When a surface Ir atom (bonded to 9 Ir, and to Xe of the adsorbate; level with the adsorbate-free surface's top heavy atom) beside reacted XeF2 (split into Xe (on Ir) and 2 × F (on Ir)) on bare Ir(111) (coverage 0.98 per nm²) is calculated with r2SCAN+rVV10 (remark: other products may be lower), the Ir-Ir bond length (min) is 2.68 angstrom, the longest Ir–Ir bond is 2.77 angstrom and the Ir(surface)-Xe(adsorbate) bond distance is 3.01 angstrom.